Simulation summary

SiO2(101) surface (α-cristobalite) bearing 4.9 OH/nm² as single silanols, reaction O-AlMeCl* + O3 → O-AlCl(OOOMe)* (oxidant's insertion; following O-H* + AlMe2Cl → O-AlMeCl* + CH4; the grafted Al is bonded to one O and one OH of the surface), surface cell area 1.63 nm²
functional: r2SCAN+rVV10
remark: not checked against measurements
E_ads of the unreacted molecule (negative = bound): -0.32 eV
ΔE_rxn from the separated reactants to the product: -3.53 eV